W3Mo5N8 (Cm)
functional: DFT-PBE
DOS near EF (about ±0.4 eV): 0.401 states/eV per atom